## orthorhombic ordered Sr₂Al₁.₅Ga₁.₅ (Amm2, #38)
PET-OMAD-S (machine-learned potential) results
remark: doubtful: the cell and its end members may not have kept one structure
energy relative to the composition-weighted average of Sr₂Ga₃ and Sr₂Al₃ in their Cmcm forms: -4.501 meV/atom